First-principles data

With DFT (r2SCAN), we obtain for interstitial Co in cubic BAs (F-43m) (in the lowest form on its migration path) (remark: not checked against measurements) a principal value of the isotropic elastic dipole tensor, P, for q = +1 and E$_F$ = E$_{VBM}$ (positive = expansive) of 9.3 eV.
With DFT-PBEsol, we obtain for an interstitial tin atom (Sn$_\text{i}$) in zincblende AlAs (F$\bar{4}$3m, No. 216) (in the lowest form on its migration path) (remark: a rival form or path lies close; not checked against measurements) a principal value of the isotropic elastic dipole tensor, P, for q = +2 and E$_F$ = E$_{VBM}$ (positive = expansive) of 11.6 eV.
With hybrid DFT (HSE06), we obtain for Fe on Ga's site in zinc-blende GaAs (F-43m) (in its lowest form at each charge) an isotropic elastic dipole in charge state 0 (positive for lattice expansion) of -0.1 eV.